Calculated properties

| compound | system | functional | mean bond length ⟨d(Pd–O)⟩ [Å] | mean bond length ⟨d(Pd–N)⟩ [Å] | smallest intermolecular F–H separation [Å] | smallest intermolecular C–H separation [Å] | smallest intermolecular N–C separation [Å] | smallest intermolecular Pd–C separation [Å] |
|---|---|---|---|---|---|---|---|---|
| solid Pd(C10H5F7NO)2 (C10H5F7NO has SMILES [O-]C(=Cc1ccccn1)C(F)(F)C(F)(F)C(F)(F)F) | 2 formula units per primitive cell of the P21/c molecular crystal | rev-vdW-DF2 | 2.000 | 2.045 | 2.42 | 2.76 | 3.28 | 3.45 |